[DFT (r2SCAN)] Y2MnCoGe2C (space group Cm): Y 4d projected DOS at the Fermi level (states/eV per Y atom) = 0.47, Mn 3d projected DOS at the Fermi level (states/eV per Mn atom) = 0.51, Co 3d projected DOS at the Fermi level (states/eV per Co atom) = 0.77, Ge 4s projected DOS at the Fermi level (states/eV per Ge atom) = 0.012, Ge 4p projected DOS at the Fermi level (states/eV per Ge atom) = 0.24, C 2p projected DOS at the Fermi level (states/eV per C atom) = 0.15
[DFT (r2SCAN)] FePd3Pt12 (space group P4/mmm): Fe 3d projected DOS at the Fermi level (states/eV per Fe atom) = 0.44, Pd 4d projected DOS at the Fermi level (states/eV per Pd atom) = 1.23, Pt 5d projected DOS at the Fermi level (states/eV per Pt atom) = 1.19
[r²SCAN+U] YbCu2Mo3O12 (space group P21/m): Yb 5d projected DOS at the Fermi level (states/eV per Yb atom) = 0.026, Yb 4f projected DOS at the Fermi level (states/eV per Yb atom) = 3.42, Cu 3d projected DOS at the Fermi level (states/eV per Cu atom) = 1.04, Mo 4d projected DOS at the Fermi level (states/eV per Mo atom) = 0.15, O 2p projected DOS at the Fermi level (states/eV per O atom) = 0.046
[DFT (r2SCAN)] ZnMnTiS4 (space group Imma): Zn 3d projected DOS at the Fermi level (states/eV per Zn atom) = 0.008, Mn 3d projected DOS at the Fermi level (states/eV per Mn atom) = 0.37, Ti 3d projected DOS at the Fermi level (states/eV per Ti atom) = 0.76, S 3p projected DOS at the Fermi level (states/eV per S atom) = 0.18